First-principles data

Crystal  Symmetry  Case  Theory  Result
monoclinic SrCaMgWO6  Pc  -  r2SCAN  bulk elastic modulus 145 GPa
cubic Ca6HgCdF16  Fm-3m  ISPIN = 1  r2SCAN+U  ρ_calc 4.40 g/cm3